Calculated properties

Ba2C3 in Pnnm by r2SCAN → directionally averaged hole effective mass (harmonic mean) 0.993 m0
trigonal MgHgZn4Te6 in P3m1, trigonal by LDA → directionally averaged hole effective mass (harmonic mean) 0.223 m0
orthorhombic SiH3Br in Cmc2_1, orthorhombic by rVV10 (remark: doubtful) → directionally averaged hole effective mass (harmonic mean) 1.314 m0
triclinic C4H10N4O2 in P-1, triclinic, at 4 gigapascals by HSE06+D3 (remark: doubtful) → directionally averaged hole effective mass (harmonic mean) 6.158 m0
monoclinic GeBr4 in C2/c, monoclinic, at 8 gigapascals by r2SCAN+D3(BJ) (remark: doubtful) → directionally averaged hole effective mass (harmonic mean) 0.621 m0
orthorhombic ordered Al0.6In0.4N in Immm, orthorhombic, with the lattice vectors of Sc3In2N5 by r2SCAN → directionally averaged hole effective mass (harmonic mean) 0.638 m0
rhombohedral SiBr3 in R-3, rhombohedral by r2SCAN+D3(BJ) (remark: doubtful) → directionally averaged hole effective mass (harmonic mean) 1.903 m0
trigonal MgTiF6 in P-31c, trigonal by r2SCAN (remark: doubtful) → directionally averaged hole effective mass (harmonic mean) 8.658 m0